DFT results

Task: estimate the RPBE//r2SCAN+rVV10 result for the reaction Si* + F* + CH3COOH(g) → Si(CH3COO)* + HF(g) at a top Si atom (originally bonded to 3 N and 1 F) on Si3N4(0001) (beta phase) with surface concentrations of 6.0 × 10¹⁴ F/cm² and 6.0 × 10¹⁴ NH/cm² (cell area 1.50 nm²) (remark: not checked against measurements).
Answer: reaction energy of ligand uptake 0.85 eV

Task: estimate the RPBE//r2SCAN+rVV10 result for the reaction Co(NMe3)* + NMe3(g) → Co(NMe3)2* at the added Co atom (originally bonded to 4 Cl) on CoCl2(10-14) + 1 CoCl2 unit (cell area 1.49 nm²) (remark: not checked against measurements; its electronic state is in doubt).
Answer: reaction energy of ligand uptake 0.15 eV